{"compound": "melt-quenched amorphous Ni-Ta-B (30 at.% Ta and 5 at.% B, balance Ni)", "method": "r2SCAN", "remark": "a learned potential made the glass", "density [g/cm³]": 12.31, "mean coordination": 12.0, "mean bond length [Å]": 2.597, "formation energy [eV/atom]": -0.152}
{"compound": "glassy Te-Ge (33 at.% Ge, balance Te)", "method": "r²SCAN+rVV10", "remark": "a learned potential made the glass", "density [g/cm³]": 5.430, "Young's modulus [GPa]": 22.8, "mean coordination": 2.72, "mean bond length [Å]": 2.681, "formation energy [eV/atom]": 0.0559}
{"compound": "glassy zinc gallium germanium oxide (Zn0.42Ga0.29Ge0.29O1.435)", "method": "r²SCAN+rVV10", "remark": "a learned potential made the glass", "density [g/cm³]": 5.109, "Young's modulus [GPa]": 86.9, "mean coordination of the cations": 4.50, "mean bond length [Å]": 1.910, "formation energy [eV/atom]": -1.76}
{"compound": "glassy tantalum bismuth oxide (Ta0.73Bi0.27O2.23)", "method": "r²SCAN+rVV10", "remark": "a learned potential made the glass", "density [g/cm³]": 8.174, "Young's modulus [GPa]": 87.2, "mean coordination of the cations": 5.81, "mean bond length [Å]": 2.069, "formation energy [eV/atom]": -2.70}
{"compound": "glassy Hf35.2Lu3.9O30.5N30.5", "method": "r²SCAN+rVV10", "remark": "a learned potential made the glass", "density [g/cm³]": 10.17, "Young's modulus [GPa]": 164, "mean coordination of the cations": 5.83, "mean bond length [Å]": 2.146, "formation energy [eV/atom]": -2.70}
{"compound": "glassy Ge-Se-Te (34 at.% Se and 30 at.% Te, balance Ge)", "method": "r²SCAN+rVV10", "remark": "a learned potential made the glass", "density [g/cm³]": 4.856, "Young's modulus [GPa]": 19.6, "mean coordination": 2.72, "mean bond length [Å]": 2.513, "formation energy [eV/atom]": -0.0718}
{"compound": "glassy bismuth titanium oxide (Bi0.7Ti0.3O1.65)", "method": "r²SCAN+rVV10", "remark": "a learned potential made the glass", "density [g/cm³]": 7.624, "Young's modulus [GPa]": 67.9, "mean coordination of the cations": 5.49, "mean bond length [Å]": 2.208, "formation energy [eV/atom]": -2.00}
{"compound": "glassy hafnium tantalum oxide (Hf0.69Ta0.31O2.155)", "method": "r²SCAN+rVV10", "remark": "a learned potential made the glass", "density [g/cm³]": 9.126, "Young's modulus [GPa]": 140, "mean coordination of the cations": 6.39, "mean bond length [Å]": 2.073, "formation energy [eV/atom]": -3.50}
{"compound": "glassy silicon potassium phosphorus magnesium oxide (Si0.5K0.26P0.18Mg0.06O1.64)", "method": "r²SCAN+rVV10", "remark": "a learned potential made the glass", "density [g/cm³]": 2.361, "Young's modulus [GPa]": 43.6, "mean coordination of the cations": 4.85, "mean bond length [Å]": 2.122, "formation energy [eV/atom]": -2.76}
{"compound": "glassy Si28.6B11.7O29.9N29.9", "method": "r²SCAN+rVV10", "remark": "a learned potential made the glass", "density [g/cm³]": 2.498, "Young's modulus [GPa]": 131, "mean coordination of the cations": 3.65, "mean bond length [Å]": 1.628, "formation energy [eV/atom]": -1.80}
{"compound": "glassy ZTO (Zn:Sn = 55:45)", "method": "r²SCAN+rVV10", "remark": "a learned potential made the glass", "density [g/cm³]": 6.230, "Young's modulus [GPa]": 110, "mean coordination of the cations": 5.08, "mean bond length [Å]": 2.041, "formation energy [eV/atom]": -1.68}
{"compound": "glassy Si-B-O (cation ratio Si:B = 95:5)", "method": "r²SCAN+rVV10", "remark": "a learned potential made the glass", "density [g/cm³]": 2.239, "Young's modulus [GPa]": 64.5, "mean coordination of the cations": 3.95, "mean bond length [Å]": 1.611, "formation energy [eV/atom]": -2.95}
{"compound": "glassy (Bi0.64Ga0.36)2O3", "method": "r²SCAN+rVV10", "remark": "a learned potential made the glass", "density [g/cm³]": 7.425, "Young's modulus [GPa]": 52.1, "mean coordination of the cations": 4.74, "mean bond length [Å]": 2.144, "formation energy [eV/atom]": -1.54}
{"compound": "amorphous Zn32Sn26In23Mg19 oxide", "method": "r²SCAN+rVV10", "remark": "a learned potential made the glass", "density [g/cm³]": 5.932, "Young's modulus [GPa]": 114, "mean coordination of the cations": 5.15, "mean bond length [Å]": 2.066, "formation energy [eV/atom]": -1.90}
{"compound": "melt-quenched amorphous Fe-B-Co-Ni (20 at.% B, 14 at.% Co and 8 at.% Ni, balance Fe)", "method": "r2SCAN", "remark": "a learned potential made the glass", "density [g/cm³]": 7.608, "mean coordination": 12.2, "mean bond length [Å]": 2.458, "formation energy [eV/atom]": 0.00705}
{"compound": "amorphous W54Ir36Pt10", "method": "r2SCAN", "remark": "a learned potential made the glass", "density [g/cm³]": 19.81, "mean coordination": 12.0, "mean bond length [Å]": 2.797, "formation energy [eV/atom]": 0.0703}
{"compound": "glassy zinc silicon tungsten oxide (Zn0.6Si0.2W0.2O1.6)", "method": "r²SCAN+rVV10", "remark": "a learned potential made the glass", "density [g/cm³]": 5.297, "Young's modulus [GPa]": 68.5, "mean coordination of the cations": 4.40, "mean bond length [Å]": 1.887, "formation energy [eV/atom]": -2.12}
{"compound": "amorphous Ge46S49Te5", "method": "r²SCAN+rVV10", "remark": "a learned potential made the glass", "density [g/cm³]": 3.669, "Young's modulus [GPa]": 30.0, "mean coordination": 2.89, "mean bond length [Å]": 2.354, "formation energy [eV/atom]": -0.172}
{"compound": "glassy Ge2Se3", "method": "r²SCAN+rVV10", "remark": "a learned potential made the glass", "density [g/cm³]": 4.453, "Young's modulus [GPa]": 22.2, "mean coordination": 2.76, "mean bond length [Å]": 2.407, "formation energy [eV/atom]": -0.180}
{"compound": "glassy Se-Ge-S (29 at.% Ge and 25.6 at.% S, balance Se)", "method": "a learned potential", "density [g/cm³]": 3.357, "number density [atoms/nm³]": 31.04, "mean coordination": 2.584}
{"compound": "melt-quenched amorphous W3Ir2", "method": "r2SCAN", "remark": "a learned potential made the glass", "density [g/cm³]": 19.70, "mean coordination": 12.1, "mean bond length [Å]": 2.807, "formation energy [eV/atom]": 0.117}
{"compound": "glassy Te-Si (15 at.% Si, balance Te)", "method": "a learned potential", "density [g/cm³]": 5.134, "number density [atoms/nm³]": 27.44, "mean coordination": 2.518}
{"compound": "glassy Ge-S-Sb-Sn (31 at.% S, 13 at.% Sb and 6 at.% Sn, balance Ge)", "method": "r²SCAN+rVV10", "remark": "a learned potential made the glass", "density [g/cm³]": 4.633, "Young's modulus [GPa]": 46.1, "mean coordination": 3.27, "mean bond length [Å]": 2.502, "formation energy [eV/atom]": -0.0548}
{"compound": "glassy indium zinc germanium tungsten oxide (In0.31Zn0.26Ge0.23W0.2O1.785)", "method": "r²SCAN+rVV10", "remark": "a learned potential made the glass", "density [g/cm³]": 6.006, "Young's modulus [GPa]": 72.2, "mean coordination of the cations": 4.97, "mean bond length [Å]": 1.975, "formation energy [eV/atom]": -1.88}